First-principles data

* Fm-3m MgS(100) on Fm-3m KBr(100): r2SCAN+rVV10 with HSE06 band edges VBO (MgS relative to KBr) 1.12 eV, CBO (MgS relative to KBr) -0.559 eV
* Sc2O3(110)/zinc-blende BN(110): r2SCAN+rVV10 with HSE06 band edges VBO (Sc2O3 relative to BN) -1.91 eV, CBO (Sc2O3 relative to BN) -2.01 eV
* Sm2O2S(0001)/RbLaO2(0001), fit 3: r2SCAN+rVV10 with HSE06 band edges (remark: 4f levels left out) VBO (Sm2O2S relative to RbLaO2) -3.21 eV, CBO (Sm2O2S relative to RbLaO2) -4.03 eV
* TlErS2(0001)/NaErS2(0001): r2SCAN+rVV10 with HSE06 band edges (remark: 4f levels left out) VBO (TlErS2 relative to NaErS2) 1.19 eV, CBO (TlErS2 relative to NaErS2) -0.141 eV
* Mg2Si(110)/BaHCl(001): r2SCAN+rVV10 with HSE06 band edges VBO (Mg2Si relative to BaHCl) 3.43 eV, CBO (Mg2Si relative to BaHCl) -0.470 eV
* cubic C(111)/Rb2TeCl6(111), fit 3: r2SCAN+rVV10 with HSE06 band edges VBO (C relative to Rb2TeCl6) 0.0907 eV, CBO (C relative to Rb2TeCl6) 2.32 eV
* P-4m2 AlInP2(100) [zincblende (110)] on I41/a BaMoO4(001), fit 2: r2SCAN+rVV10 with HSE06 band edges VBO (AlInP2 relative to BaMoO4) 3.64 eV, CBO (AlInP2 relative to BaMoO4) 0.303 eV
* BP(110)/TaRuSb(110): r2SCAN+rVV10 with HSE06 band edges VBO (BP relative to TaRuSb) 0.196 eV, CBO (BP relative to TaRuSb) 0.899 eV